Simulation summary

[HSE06 on r²SCAN+rVV10 geometries] wurtzite AlN with In on 8.33% of the cation sites and Gd on 8.33% of the cation sites, stress-free, one quasi-random Al40In4Gd4N48 cell (remark: this method missed its lab check; 4f levels left out): calculated band gap (counting any defect levels) = 4.17 eV
[HSE06] barium and tungsten co-doped Hf₀.₅Zr₀.₅O₂, monoclinic P21/c polymorph, 6.25% and 6.25% of cation sites respectively, fully relaxed, single Hf₁₄Zr₁₄Ba₂W₂O₆₄ SQS (remark: not checked against measurements): calculated band gap (counting any defect levels) = 4.24 eV
[HSE06] tetragonal (P42/nmc) Hf₀.₇₅Zr₀.₂₅O₂ doped with 6.25 at.% Ge (cation basis), fully relaxed, single Hf₂₃Zr₇Ge₂O₆₄ SQS (remark: not checked against measurements; the tetragonal cell is distorted, and is tetragonal only on average): calculated band gap (counting any defect levels) = 6.04 eV
[HSE06 on r²SCAN+rVV10 geometries] antipolar orthorhombic (Pbca) HfO2 with Al on 6.25% of the cation sites and Nb on 6.25% of the cation sites, clamped to the polar phase's (001) plane at 0% biaxial strain, in its own lowest orientation, one quasi-random Hf28Al2Nb2O64 cell (remark: not checked against measurements): calculated band gap (counting any defect levels) = 4.58 eV
[r²SCAN+rVV10] zinc blende ZnO with Se on 2.08% of the anion sites, stress-free, Zn48O47Se cell (remark: the same calculation in HSE06 missed its lab check): calculated band gap (counting any defect levels) = 1.04 eV
[LDA] (111) BaTiO₃/CaTiO₃ perovskite SL, alternating 3 and 1 cation planes, zero stress, space group P1 (remark: not checked against measurements): calculated band gap = 1.97 eV
[HSE06 on r²SCAN+rVV10 geometries] Pca2₁ Hf₀.₂₅Zr₀.₇₅O₂ with 6.25% La on cation sites, compensated by vacancies on 1.56% of O sites, fully relaxed, single Zr₂₃Hf₇La₂O₆₃ SQS (remark: not checked against measurements): calculated band gap (counting any defect levels) = 5.00 eV
[LDA] (Ta, N)-codoped ZrO₂ in the antipolar Pbca structure (6.25% cation and 3.12% anion substitution, respectively), fully relaxed, single Zr₃₀Ta₂O₆₂N₂ SQS (remark: not checked against measurements): calculated band gap (counting any defect levels) = 3.29 eV
[HSE06] t-phase Hf₀.₅Zr₀.₅O₂ (space group P42/nmc) with 6.25 cation% Y and 3.12 cation% W, fully relaxed, single Zr₁₅Hf₁₄Y₂WO₆₄ SQS (remark: not checked against measurements): calculated band gap (counting any defect levels) = 4.49 eV
[r²SCAN] strontium and tantalum co-doped ZrO₂, monoclinic P21/c polymorph, 6.25% and 12.5% of cation sites respectively, fully relaxed, single Zr₂₆Ta₄Sr₂O₆₄ SQS (remark: not checked against measurements): calculated band gap (counting any defect levels) = 3.96 eV
[LDA] cerium-doped ZrO₂, antipolar orthorhombic phase (Pbca), dopant concentration 12.5% of cation sites, film constrained in plane to the (111) net of the polar phase, biaxially strained by +2%, own lowest-energy orientation, alloy modeled by one Zr₂₈Ce₄O₆₄ SQS (remark: not checked against measurements): calculated band gap (counting any defect levels) = 2.05 eV
[PBEsol] antipolar orthorhombic (Pbca) Hf0.5Zr0.5O2 with Ho on 6.25% of the cation sites and compensating vacancies on 1.56% of the O sites, stress-free, one quasi-random Hf15Zr15Ho2O63 cell (remark: not checked against measurements; 4f levels left out): calculated band gap (counting any defect levels) = 3.51 eV
[r²SCAN+rVV10] La- and W-codoped o-Hf₀.₅Zr₀.₅O₂ (Pca2₁), La at 6.25% and W at 3.12% of the cation sublattice, fully relaxed, single Zr₁₅Hf₁₄La₂WO₆₄ SQS (remark: not checked against measurements): calculated band gap (counting any defect levels) = 2.97 eV
[r²SCAN+rVV10] layered hexagonal AlN (flatness imposed) with an P content of 2.08% on the anion sublattice, σ = 0, Al₄₈PN₄₇ supercell (remark: the same calculation in HSE06 missed its lab check): calculated band gap (counting any defect levels) = 3.69 eV
[HSE06 on r²SCAN+rVV10 geometries] vdW bilayer of In₂S₃ with α-In₂Se₃-type layers stacked AbBcA BaCcB and their four-coordinate sides pointing away from each other, P = 4 GPa along the layer normal, ABC notation starting at the bottom, uppercase for anion sites (remark: not checked against measurements; a layer's own planes slip at some shifts, so it may keep its form only by symmetry): calculated band gap = 1.59 eV
[HSE06 on r²SCAN+rVV10 geometries] Be+Hf co-substituted rocksalt AlN (cation-site fractions: 25% Be, 25% Hf), fully relaxed, single Al₂₄Be₁₂Hf₁₂N₄₈ SQS (remark: this method missed its lab check): calculated band gap (counting any defect levels) = 2.89 eV